Formula  Symmetry  Case  Method  Remark  Result
MoSi2  P6_222  C40 structure, in shear on (11-21) along [1-100], other stresses relaxed  RPBE  treated as a metal, though r2SCAN gives it a small gap  true shear stress τ at γ = 19.6% 21.0 GPa; true shear stress τ at γ = 21% 20.9 GPa; true shear stress τ at γ = 22.8% 20.3 GPa; true shear stress τ at γ = 24.5% 19.4 GPa
In2O3  Ia-3  bixbyite-type structure, in shear on (011) along [1-11], other stresses relaxed  r2SCAN meta-GGA  -  true shear stress τ at γ = 1.4% 0.90 GPa; true shear stress τ at γ = 3.5% 2.24 GPa; true shear stress τ at γ = 7% 4.45 GPa; true shear stress τ at γ = 10.5% 6.59 GPa; true shear stress τ at γ = 14% 8.62 GPa; true shear stress τ at γ = 17.5% 10.5 GPa
GaAs  F-43m  ordered alloy with Al on 1 of 8 Ga sites, neutral Ga7AlAs8 cell of symmetry F-43m, in shear on (111) along [11-2], other stresses relaxed  r2SCAN meta-GGA  -  true shear stress τ at γ = 1.4% 0.53 GPa; true shear stress τ at γ = 3.5% 1.29 GPa; true shear stress τ at γ = 7% 2.42 GPa; true shear stress τ at γ = 10.5% 3.40 GPa; true shear stress τ at γ = 14% 4.22 GPa; true shear stress τ at γ = 17.5% 4.90 GPa
Fe  Im-3m  in shear on (123) along [-1-11], other stresses relaxed  RPBE  functionals differ widely for this metal  true shear stress τ at γ = 1.4% 0.90 GPa; true shear stress τ at γ = 3.5% 2.11 GPa; true shear stress τ at γ = 7% 3.68 GPa; true shear stress τ at γ = 10.5% 4.94 GPa; true shear stress τ at γ = 12.2% 5.33 GPa; true shear stress τ at γ = 14% 5.40 GPa
Pd2Si  P-62m  Fe2P-type structure, in shear on (11-20) along [0001], other stresses relaxed  RPBE  -  true shear stress τ at γ = 1.4% 1.26 GPa; true shear stress τ at γ = 3.5% 3.12 GPa; true shear stress τ at γ = 7% 6.07 GPa; true shear stress τ at γ = 8.8% 7.32 GPa; true shear stress τ at γ = 10.5% 8.43 GPa; true shear stress τ at γ = 14% 10.2 GPa
PtAl2  Fm-3m  fluorite-type structure, under a constant hydrostatic pressure of 8 GPa, in shear on (001) along [110], other stresses relaxed, stress and strain counted from the hydrostatic state  r2SCAN meta-GGA  past the first instability in r2SCAN  true shear stress τ at γ = 10.5% 4.93 GPa; true shear stress τ at γ = 14% 6.06 GPa; true shear stress τ at γ = 17.5% 6.73 GPa; true shear stress τ at γ = 21% 7.39 GPa; true shear stress τ at γ = 24.5% 7.99 GPa; true shear stress τ at γ = 28% 8.55 GPa
GaSb  F-43m  in shear on (111) along [-1-12], other stresses relaxed  r2SCAN meta-GGA  -  true shear stress τ at γ = 21% 6.21 GPa; true shear stress τ at γ = 24.5% 6.73 GPa; true shear stress τ at γ = 26.8% 6.82 GPa; true shear stress τ at γ = 28% 6.82 GPa; true shear stress τ at γ = 29.8% 6.62 GPa; true shear stress τ at γ = 31.5% 6.23 GPa
Au  Fm-3m  in shear on (111) along [1-10], other stresses relaxed  r2SCAN meta-GGA  so low a stress is rough, and there may be a later peak  true shear stress τ at γ = 1.4% 0.17 GPa; true shear stress τ at γ = 3.5% 0.42 GPa; true shear stress τ at γ = 5.2% 0.56 GPa; true shear stress τ at γ = 6.1% 0.60 GPa; true shear stress τ at γ = 7% 0.63 GPa; true shear stress τ at γ = 8.3% 0.64 GPa
NbSi2  P6222  C40 structure, in shear on (0001) along [01-10], other stresses relaxed  r2SCAN meta-GGA  -  true shear stress τ at γ = 1.4% 2.04 GPa; true shear stress τ at γ = 3.5% 5.07 GPa; true shear stress τ at γ = 7% 9.97 GPa; true shear stress τ at γ = 10.5% 14.6 GPa; true shear stress τ at γ = 14% 18.6 GPa; true shear stress τ at γ = 17.5% 21.6 GPa
Ru2Al3  I4/mmm  Os2Al3-type structure, in shear on (010) along [100], other stresses relaxed  r2SCAN meta-GGA  past the first instability in r2SCAN  true shear stress τ at γ = 24.5% 25.4 GPa; true shear stress τ at γ = 28% 27.2 GPa; true shear stress τ at γ = 31.5% 28.2 GPa; true shear stress τ at γ = 32.4% 28.3 GPa; true shear stress τ at γ = 33.2% 28.3 GPa; true shear stress τ at γ = 34.1% 27.9 GPa
BAs  F-43m  in shear on (110) along [001], other stresses relaxed  r2SCAN meta-GGA  -  true shear stress τ at γ = 21% 29.1 GPa; true shear stress τ at γ = 23.6% 30.0 GPa; true shear stress τ at γ = 24.5% 30.0 GPa; true shear stress τ at γ = 26.2% 29.2 GPa; true shear stress τ at γ = 28% -1.15 GPa
InP  F-43m  ordered substitutional alloy with Sb occupying 1/8 of the P sites, neutral In8P7Sb cell of symmetry F-43m, in shear on (111) along [11-2], other stresses relaxed  DFT (PBEsol)  -  true shear stress τ at γ = 21% 3.17 GPa; true shear stress τ at γ = 24.5% 3.31 GPa; true shear stress τ at γ = 26.2% 3.28 GPa; true shear stress τ at γ = 28% 3.11 GPa
Cu3Sn  Pmmn  D0a structure, axes b < c < a, in shear on (010) along [001], other stresses relaxed  RPBE  -  true shear stress τ at γ = 13% 3.71 GPa; true shear stress τ at γ = 14% 3.58 GPa; true shear stress τ at γ = 17.5% 1.85 GPa
C  P63/mmc  graphitic structure, in shear on (10-10) along [-12-10], other stresses relaxed  rev-vdW-DF2  past the first instability in r2SCAN+rVV10  true shear stress τ at γ = 38.5% 104.0 GPa
Si2N2O  Cmc21  sinoite structure, axes c < b < a, in shear on (001) along [110], other stresses relaxed  r2SCAN meta-GGA  -  true shear stress τ at γ = 21% 15.3 GPa; true shear stress τ at γ = 24.5% 17.6 GPa; true shear stress τ at γ = 26.2% 18.4 GPa; true shear stress τ at γ = 28% 19.2 GPa; true shear stress τ at γ = 28.9% 18.6 GPa; true shear stress τ at γ = 31.5% 18.5 GPa
SiC  P63mc  6H polytype, in shear on (0001) along [2-1-10], other stresses relaxed  r2SCAN meta-GGA  -  true shear stress τ at γ = 21% 30.0 GPa; true shear stress τ at γ = 24.5% 32.6 GPa; true shear stress τ at γ = 28% 34.5 GPa; true shear stress τ at γ = 31.5% 35.0 GPa